First-principles data

Task: estimate the spin-polarised G₀W₀@r2SCAN+U result for Mn4VO5 (space group I4/m) (start: r²SCAN+U).
Answer: margin from the conduction edge up to the lowest empty d level by G0W0 from r2SCAN+U 1.86 eV